Simulation summary

crystal; symmetry; system; functional; remark; result; expt.
BiLi2CsBr6; R-3; -; LDA; doubtful: it includes the strain energy of another functional's geometry; formation energy -1.5 eV per atom; -
InN; F-43m; Se dopant on a N site, 1 in 16; HSE; doubtful: it includes the strain energy of another functional's geometry; substitution energy 0.0 eV; -
ScGeBiTe4; R3m; sheet, 1 layer; optB88-vdW; doubtful; ionization potential 6.0 eV; -
Fe2Pd8Au; C2/m; (110) surface, 11.2 Å film; r²SCAN; -; "mean distance to the nearest neighbour 2.584 Å; distance between the film's outermost nuclei 10.81 Å; shortest distance between two atoms 2.485 Å"; -
HfGe4SiN8; R3m; neutral Ge vacancy (6-fold site), 28-atom cell; PBE0; doubtful: the moment doesn't fit the electron count, so bands are partly filled on this k-mesh; "theoretical widest gap near the Fermi level 0.583 eV; theoretical gap between filled and empty levels 0.000 eV; net spin moment of the cell 1.75 μB; largest spin moment on one atom 0.680 μB"; -
Ir2Ca3Si4; C2/m; Ta dopant on a Ca site (8-fold site), 1 in 9; LDA; -; density of states within about 0.4 eV of the Fermi level 0.437 states/eV per atom; -
LaNiGe; P4/nmm; (100) surface, 10.5 Å film; mBEEF; doubtful: it includes the strain energy of another functional's geometry; surface energy 1.0 J/m²; -
Mg2SiO4; Fd-3m; Ta substituting for Mg, 1 in 8; r²SCAN; doubtful: two programs disagree under PBEsol; largest spin moment on one atom 0.690 μB; -
AuBaGe; P63/mmc; In dopant on an Au site, 1 in 8; TM; doubtful: it includes the strain energy of another functional's geometry; substitution energy -0.1 eV; -
Pd3CoFe2; P4/mmm; (110) surface, 3.7 Å film; PET-OMat-S (machine-learned potential); -; surface energy 1.8 J/m²; -
InAu2Tm2; P4/mbm; (100) surface, 3.9 Å film; LDA; -; net magnetic moment 0.5 μB per atom; -
TlAsTe2; R3m; (11-20) surface, 6.2 Å film; optB88-vdW; -; ionization potential 4.8 eV; -
Gd2B3C2; Cmmm; (010) surface, 6.8 Å film; r²SCAN+SOC; doubtful: it includes the strain energy of another functional's geometry; surface energy 3.3 J/m²; -
CsCl-type AlPd; -; vanadium dopant on an Al site, 1 in 16; HSE; -; "density of states within about 0.4 eV of the Fermi level 0.297 states/eV per atom; spin polarisation near the Fermi level 8.56 %; net spin moment of the cell 3.505 μB; largest spin moment on one atom 2.706 μB"; -
Ga2Zn6Ag3BO12; I222; -; GAM; doubtful: it includes the strain energy of another functional's geometry; formation energy -1.2 eV per atom; -
SnO; Pca21; nanosheet, 2 layers; rVV10; -; ionization potential 5.2 eV; SnO (P4/nmm): ionisation energy 4.65 eV (film, p-type, measured in air, photoelectron spectroscopy in air)
Pb3Mn4Sc4Si; I4mm; -; r²SCAN+rVV10; -; formation energy -0.4 eV per atom; -
BaSiF6; Fm-3m; (110) surface, 15.1 Å film; HSE12+SOC; -; ionization potential 9.4 eV; -
NiCuMg2Ge2; Ibam; (010) surface, 18.5 Å film; HSE; -; theoretical band gap 0.0 eV; -
Hg4KAs3; P4/mmm; -; HSE; -; theoretical band gap 0.0 eV; -
WLi2O4-IV; C2/c; (001) surface, 12.5 Å film; r²SCAN+D3(BJ); -; electron affinity 3.2 eV; -
L12 Ir3Ti; -; (311) surface, 4.6 Å film; GGA-PBEsol; -; density of states within about 0.2 eV of the Fermi level 1.162 states/eV per atom; -
Sn2AlY; P4/mmm; neutral interstitial H, 32-atom cell, from the pure elements; HSE; doubtful: it includes the strain energy of another functional's geometry; formation energy 0.8 eV; -
AlGa7P8; Cm; neutral P vacancy (site 1 of 8), 32-atom cell, from the pure elements; GGA-PBEsol; -; formation energy 2.4 eV; -
CrZnLa2O6; R-3; Ga dopant on a Zn site, 1 in 4; MVS; -; "net spin moment of the cell 9.004 μB; largest spin moment on one atom 2.533 μB"; -
K2HgTe2; C2/m; -; PBEsol+D3(BJ); -; theoretical band gap 1.4 eV; -
V6CrRu; P4/mmm; -; r²SCAN; -; volume 13 Å³ per atom; -
AgRb2Br3Cl; Amm2; -; BEEF-vdW; -; bulk modulus 10 GPa; -
Ga7As4Sb3; P1; Sn substituting for Sb (site 1 of 3), 1 in 6; r²SCAN+SOC; doubtful: it includes the strain energy of another functional's geometry; substitution energy 0.8 eV; -
In2RuY6; P-62m; neutral In-on-Y antisite defect (13-fold site), 54-atom cell, from the pure elements; PET-OMAD-S (machine-learned potential); -; formation energy 0.0 eV; -
Zn8STe7; R3m; neutral Te vacancy (site 5 of 7), 48-atom cell; r²SCAN; doubtful: the cells may differ in a second way, such as a distortion that only some of them made, so their differences needn't come from the stated change; "theoretical widest gap near the Fermi level 0.962 eV; theoretical gap between filled and empty levels 0.962 eV"; -
MnCsBr3; P63/mmc; (10-10) surface, 13.1 Å film; HISS; not the ground state; ionization potential 6.4 eV; -